Calculated properties

Pt3Se4 [R-3m] | r²SCAN+D4 | net magnetic moment μ: 0.00 μ_B/atom
Pb2PtO6 [P42/mnm] | r²SCAN | net magnetic moment μ: 0.00 μ_B/atom
Nb8Rh23Ir [P4/mmm] | r²SCAN | net magnetic moment μ: 0.00 μ_B/atom
Sr2VO4Cl [Pbcm] | r²SCAN | net magnetic moment μ: 0.00 μ_B/atom
MgAl2O4 spinel [Fd-3m] | PBE0 | net magnetic moment μ: 0.00 μ_B/atom
AgGaP2Se6 [Pbca] | r²SCAN+rVV10 | net magnetic moment μ: 0.00 μ_B/atom
CaSb2F8 [C2/m] | r²SCAN+rVV10 | net magnetic moment μ: 0.00 μ_B/atom
Nb5Os [Cmmm] | r²SCAN | net magnetic moment μ: 0.00 μ_B/atom
Sr7Cu16MgO24 [C2] | r²SCAN+U | net magnetic moment μ: 0.00 μ_B/atom
GeSb4Te6S [P-3m1] | HSE06+D3 | net magnetic moment μ: 0.00 μ_B/atom
LiAgI2 [P3m1] | r²SCAN+rVV10 | net magnetic moment μ: 0.00 μ_B/atom
Cd2InSb5 [C2/m] | r²SCAN+rVV10 | net magnetic moment μ: 0.00 μ_B/atom
ZrCuSn [Pnma] | r²SCAN | net magnetic moment μ: 0.00 μ_B/atom
Nb3SnC2 [P63/mmc] | r²SCAN | net magnetic moment μ: 0.00 μ_B/atom
Hf2SiAs3 [P-4m2] | r²SCAN | net magnetic moment μ: 0.00 μ_B/atom
YRh3P2 [C2/m] | r²SCAN | net magnetic moment μ: 0.00 μ_B/atom
Zr3Ga [Pm-3m] | r²SCAN | net magnetic moment μ: 0.00 μ_B/atom
dehydrated natrolite (Na2Al2Si3O10) [C2] | r²SCAN | net magnetic moment μ: 0.00 μ_B/atom
Sr4Ga3Ge [Pmm2] | r²SCAN+rVV10 | net magnetic moment μ: 0.00 μ_B/atom
Li2BaMg(PO4)2 [P-3] | HSE | net magnetic moment μ: 0.00 μ_B/atom
CeNiSi2 [Cmcm] | r²SCAN+rVV10 | net magnetic moment μ: 0.00 μ_B/atom
AgHgBr3 [P21/m] | r²SCAN+D4 | net magnetic moment μ: 0.00 μ_B/atom
MgTe [Fm-3m] | r²SCAN+rVV10 | net magnetic moment μ: 0.00 μ_B/atom
Re7Co3 [P21] | r²SCAN (remark: the magnetic order is undecided) | net magnetic moment μ: 0.26 μ_B/atom